compound, space group, system, method, remark, result, experiment
Ti2HfSiO8, No. 25, -, DFT-PBEsol, -, lowest zone-center optical phonon frequency (negative if imaginary) -46.54 cm⁻¹; direction-averaged optical dielectric constant 5.197; isotropically averaged refractive index n(λ → ∞) 2.280, -
BaPd2P2, P4/mmm, at 0.5 GPa, DFT-PBE, -, lowest zone-center optical phonon frequency (negative if imaginary) 81.43 cm⁻¹, -
AuPdAl4, Cccm, -, PET-OMat-S (machine-learned potential), -, lowest zone-center optical phonon frequency (negative if imaginary) 54.70 cm⁻¹, -
niobium selenide NbSe2, -, two-dimensional (2D) nanosheet, DFT-PBE, -, lowest zone-center optical phonon frequency (negative if imaginary) 124.6 cm⁻¹, -
mercury zinc arsenide HgZn4As3, No. 123, -, optB88-vdW, -, lowest zone-center optical phonon frequency (negative if imaginary) 34.16 cm⁻¹, -
MgHgSeTe, R3m, -, MACE-MPA-0 (machine-learned potential), -, lowest zone-center optical phonon frequency (negative if imaginary) 38.48 cm⁻¹, -
cesium tungsten thallium fluoride Cs2WTlF6, No. 225, -, PET-MAD-S 1.6 (machine-learned potential), -, lowest zone-center optical phonon frequency (negative if imaginary) -56.51 cm⁻¹, -
iridium nickel silicide IrNiSi2, No. 31, -, SevenNet-0 (machine-learned potential), doubtful: it relaxed to a cell whose proportions differ from the given one's by over 8%, lowest zone-center optical phonon frequency (negative if imaginary) 75.18 cm⁻¹, -
ordered Sn0.125Si0.375Ge0.5, No. 25, ε_biax = +1% in the (001) plane, DFT-PBE, -, lowest zone-center optical phonon frequency (negative if imaginary) 60.14 cm⁻¹, -
ordered W0.5Mo0.5Se2, -, two-dimensional (2D) nanosheet, rev-vdW-DF2, -, lowest zone-center optical phonon frequency (negative if imaginary) 101.2 cm⁻¹, -
2H-GaAgO2, -, -3.6% biaxial (0001) strain at constant perpendicular cell length, PET-MAD-S 1.6+D3(BJ) (machine-learned potential), -, lowest zone-center optical phonon frequency (negative if imaginary) 22.78 cm⁻¹, -
GeHf5N8, No. 6, -, SevenNet-0 (machine-learned potential), -, lowest zone-center optical phonon frequency (negative if imaginary) 70.53 cm⁻¹, -
TiSn3O8, Immm, -, rigid-ion Morse (force field), -, lowest zone-center optical phonon frequency (negative if imaginary) 130.2 cm⁻¹, -
aluminum yttrium scandium oxide AlYSc2O6, No. 155, -, SevenNet-l3i5+D3(BJ) (machine-learned potential), -, lowest zone-center optical phonon frequency (negative if imaginary) -212.8 cm⁻¹, -
L10 NiFe, P4/mmm, +1.8% shear strain between [110] and [001], DFT-PBEsol, -, lowest zone-center optical phonon frequency (negative if imaginary) 210.7 cm⁻¹, -
ordered Si0.5Ge0.5, No. 51, "+3.6% shear, axes [010] and [100]", DFT-PBEsol, -, lowest zone-center optical phonon frequency (negative if imaginary) 92.28 cm⁻¹, -
lanthanum titanium aluminum oxide LaTiAl2O6, No. 123, -, SevenNet-l3i5 (machine-learned potential), -, lowest zone-center optical phonon frequency (negative if imaginary) -334.6 cm⁻¹, -
intermetallic Co2PtNi5, No. 123, -, EAM (force field), -, lowest zone-center optical phonon frequency (negative if imaginary) 112.8 cm⁻¹, -
tin sulfide SnS2, No. 137, -, PET-MAD-S 1.6+D3(BJ) (machine-learned potential), -, lowest zone-center optical phonon frequency (negative if imaginary) 42.08 cm⁻¹, -
lead magnesium zinc selenide Pb6MgZnSe8, No. 10, -, GFN1-xTB (tight binding), -, lowest zone-center optical phonon frequency (negative if imaginary) -39.81 cm⁻¹, -
hafnium oxide HfO2, No. 29, -2% strain applied along the [100] axis, DFT-PBEsol, -, lowest zone-center optical phonon frequency (negative if imaginary) 123.7 cm⁻¹; direction-averaged optical dielectric constant 5.079; isotropically averaged refractive index n(λ → ∞) 2.254, "unstrained HfO2 (phase not stated): electronic permittivity 4 (from refractive index squared), refractive index 1.95 (infrared)"
ordered Al0.5Ga0.5N, No. 156, -, PET-MAD-S 1.6 (machine-learned potential), -, lowest zone-center optical phonon frequency (negative if imaginary) 190.5 cm⁻¹, -
ordered W0.5Mo0.5, No. 65, -, DFT-PBE, -, lowest zone-center optical phonon frequency (negative if imaginary) 138.6 cm⁻¹, -
tungsten molybdenum silicide WMo2Si6, No. 21, -, DFT-PBEsol, -, lowest zone-center optical phonon frequency (negative if imaginary) 169.8 cm⁻¹, -